Q: What does DD-r2SCANH give for Ba2Ta2O7 (No. 74)?
A: The calculated VBM–CBM gap is 5.24 eV.

Q: What does DFT (r2SCAN) give for manganese disulphide (No. 166) (+3.6% biaxial strain in the (0001) plane, other dimensions held)?
A: The highest spin magnetic moment among all atomic sites is 3.253 Bohr magnetons.
Measurements on unstrained MnS2 (pyrite, Pa-3) find an ordered moment of 5 μB (for Mn).